DFT results

Task: estimate the DFT-PBEsol result for USbBi (P4/nmm) (+1.2% equibiaxial strain in (001)).
Answer: volume 27.7 Å³ per atom

Task: estimate the r2SCAN+rVV10 result for ordered Pb2CdO2Br0.5Cl1.5 (P1) (+1.5% equibiaxial strain in (010)).
Answer: volume 22.1 Å³ per atom

Task: estimate the SevenNet-l3i5 (machine-learned potential) result for InSnO3 (P-31m).
Answer: volume 17.8 Å³ per atom

Q: What does HSE06+D3 give for C2Cl16Si6 (P-1) (at 1.5 GPa)?
A: The volume is 22.9 Å³ per atom.